Computed values

## InAlP2 (space group R3m)
DFT-PBEsol results
remark: without LO-TO splitting
highest Γ-point phonon frequency: 437 cm-1

## Cd1 Mg2 S2 Se4 Zn3 (space group P1, no. 1), under biaxial strain of -3% in the (100) plane
DFT-PBEsol results
remark: without LO-TO splitting
highest Γ-point phonon frequency: 370 cm-1